TiO2 (rutile), (110) film at +1% biaxial strain, space group Imma, the ideal rutile cell's axes a ≤ b; PBEsol (remark: not checked against measurements); lattice constant a 4.603 Å; lattice constant b 4.603 Å; lattice constant c 2.969 Å; volume per formula unit 31.45 Å³; largest deviation of a cell angle from 90° 0.9 degrees
superlattice of alternating rutile TiO2 and SnO2 layers in the (100) orientation, 2 and 1 cation planes in turn, stress-free, space group Pnn2, the ideal rutile cell's axes; PBEsol (remark: not checked against measurements; the rutile cell can't hold a distortion that may lower it); lattice constant a 4.664 Å; lattice constant b 4.659 Å; lattice constant c 3.035 Å; volume per formula unit 32.98 Å³